With r²SCAN, we obtain for Hg2Mg15Sr2 [R-3m] a density ρ of 3.28 g cm⁻³, an energy above the convex hull of competing phases of 58 meV/atom, an E_coh of 1.67 eV atom⁻¹ and a N(EF) of 0.45 per eV per atom.